{"compound": "AlMe2(OiPr) adsorbed on hydroxylated anatase TiO2(001), with 4.7 terminal OH per nm²", "system": "molecular adsorbate, areal density 0.78 nm⁻²", "method": "r2SCAN+rVV10", "remark": "the real surface's reconstruction is left out", "min. d(O–Ti), adsorbate O to surface Ti [Å]": 2.03, "min. d(Al–O), adsorbate Al to surface O [Å]": 1.85, "largest change in Al–O bond distance upon adsorption [Å]": 0.135, "largest change in C–O bond distance upon adsorption [Å]": 0.032, "largest change in Al–C bond distance upon adsorption [Å]": 0.023}
{"compound": "4H-SiC", "space_group": "P63mc", "system": "defect pair of C-site Cl and a C antisite on the Si site, 4H polytype, charge state +1, point group Cs", "method": "HSE06 at r2SCAN's lattice", "mean C–C distance (defect C to 3 neighbours) [Å]": 1.606}